Calculated properties

YCuOS (space group Pmm2), at p = 10 GPa / AM05+U / average volume per atom: 15.3 A^3/atom